At the transition-state theory on RPBE with r2SCAN+rVV10's prefactor level, an isolated W adatom on Mo(110) with 25% Cu in the top layer (remark: not checked against measurements; the added element's arrangement is assumed; the prefactor is assumed, and may be tenfold off) shows a rate per path of exchange with a surface atom (25 °C) of 2.9e-05 s⁻¹, a rate per path of exchange with a surface atom (100 °C) of 0.071 s⁻¹, a rate per path of exchange with a surface atom (250 °C) of 530 s⁻¹ and a rate per path of exchange with a surface atom (400 °C) of 73000 s⁻¹.

According to transition-state theory on PBEsol, an isolated Zn adatom on Rh(110) (remark: the same calculation in r2SCAN+rVV10 missed its lab check on barriers; the prefactor is assumed, and may be tenfold off) has a rate per path of exchange with a surface atom (25 °C) of 7.1e-05 s⁻¹, a rate per path of exchange with a surface atom (100 °C) of 0.15 s⁻¹, a rate per path of exchange with a surface atom (250 °C) of 870 s⁻¹ and a rate per path of exchange with a surface atom (400 °C) of 110000 s⁻¹.

At the transition-state theory on PBEsol level, an isolated Rh adatom on Pd(100) (remark: the same calculation in r2SCAN+rVV10 missed its lab check on barriers; the prefactor is assumed, and may be tenfold off) shows a rate per path of exchange with a surface atom (25 °C) of 60 s⁻¹, a rate per path of exchange with a surface atom (100 °C) of 8600 s⁻¹, a rate per path of exchange with a surface atom (250 °C) of 2.5e+06 s⁻¹ and a rate per path of exchange with a surface atom (400 °C) of 5.7e+07 s⁻¹.

According to transition-state theory on RPBE with r2SCAN+rVV10's prefactor, an isolated Co adatom on Cu(100) with 25% Pd in the top layer (remark: not checked against measurements; the added element's arrangement is assumed; the prefactor is assumed, and may be tenfold off) has a rate per path of exchange with a surface atom (25 °C) of 2.7 s⁻¹, a rate per path of exchange with a surface atom (100 °C) of 750 s⁻¹, a rate per path of exchange with a surface atom (250 °C) of 460000 s⁻¹ and a rate per path of exchange with a surface atom (400 °C) of 1.6e+07 s⁻¹.

At the transition-state theory on r2SCAN+rVV10 level, an isolated Os adatom on Pt(100) (remark: this method missed its lab check on barriers; the adatom is metastable, as it's lower once it enters or rearranges the surface; the prefactor is assumed, and may be tenfold off) shows a rate per path of exchange with a surface atom (25 °C) of 2.4e+09 s⁻¹, a rate per path of exchange with a surface atom (100 °C) of 9.7e+09 s⁻¹, a rate per path of exchange with a surface atom (250 °C) of 4.9e+10 s⁻¹ and a rate per path of exchange with a surface atom (400 °C) of 1.2e+11 s⁻¹.

At the transition-state theory on RPBE with PBEsol's prefactor level, an isolated Mn adatom on W(211) (remark: the same calculation in r2SCAN+rVV10 missed its lab check on barriers; the prefactor is assumed, and may be tenfold off) shows a rate per path of exchange with a surface atom (25 °C) of 1.2e-21 s⁻¹, a rate per path of exchange with a surface atom (100 °C) of 6.3e-15 s⁻¹, a rate per path of exchange with a surface atom (250 °C) of 2.9e-07 s⁻¹ and a rate per path of exchange with a surface atom (400 °C) of 0.0052 s⁻¹.

At the transition-state theory on r2SCAN+rVV10 with RPBE's prefactor level, a single Al adatom on Fe(100) (remark: this method missed its lab check on barriers; the prefactor is assumed, and may be tenfold off) shows a rate per path of exchange with a surface atom (25 °C) of 0.00011 s⁻¹, a rate per path of exchange with a surface atom (100 °C) of 0.25 s⁻¹, a rate per path of exchange with a surface atom (250 °C) of 1700 s⁻¹ and a rate per path of exchange with a surface atom (400 °C) of 220000 s⁻¹.

At the transition-state theory on RPBE with r2SCAN+rVV10's prefactor level, an isolated Ni adatom on Ag(100) (remark: the same calculation in r2SCAN+rVV10 missed its lab check on barriers; the prefactor is assumed, and may be tenfold off) shows a rate per path of exchange with a surface atom (25 °C) of 1.9e+07 s⁻¹, a rate per path of exchange with a surface atom (100 °C) of 2.3e+08 s⁻¹, a rate per path of exchange with a surface atom (250 °C) of 3.8e+09 s⁻¹ and a rate per path of exchange with a surface atom (400 °C) of 1.8e+10 s⁻¹.